1. the reaction CH3CH2OH* → CH3CHOH* + H* on Ir(111) precovered with 3.1 acac per nm², 1.61 nm² cell, acac: acetylacetonate: RPBE//rev-vdW-DF2 (remark: the layer has a lower arrangement that the search missed; the search may have missed a lower arrangement of the layer; the reactant is unbound in this method, so this means little) forward barrier Ea,fwd, referenced to the adsorbed reactant 1.03 eV
2. H elimination from cyclo[CH2CH2CH2CHCHCH]* on Pt(111) to give chd* + H*, chd: 1,3-cyclohexadiene: optB88-vdW//rev-vdW-DF2 (remark: the same calculation in rev-vdW-DF2 missed its lab check) forward barrier Ea,fwd, referenced to the adsorbed reactant 0.93 eV
3. reaction Al(CH3)3* → Al(CH3)2* + CH3* on Rh(211) precovered with 1.7 hfac per nm², 1.78 nm² cell, hfac: hexafluoroacetylacetonate: rev-vdW-DF2 (remark: this method missed its lab check on clean surfaces' barriers; the layer rearranges into a higher form than its reference, and a lower one may exist; an adsorbed state may be short-lived; it may split as it lands; the layer has a lower arrangement that the search missed; the search may have missed a lower arrangement of the layer) forward barrier Ea,fwd, referenced to the adsorbed reactant 0.50 eV
4. reaction MoCp(CO)2(NO)* → Mo(cyclo[CCHCHCHCH])(CO)2(NO)* + H* on Mo(110) precovered with 6.8 O per nm², 1.75 nm² cell: optB88-vdW//rev-vdW-DF2 (remark: the same calculation in rev-vdW-DF2 missed its lab check on clean surfaces' barriers; an adsorbed state may be short-lived; the barrier may be too high, as the path starts above the reactants' lowest state) forward barrier Ea,fwd, referenced to the adsorbed reactant 1.82 eV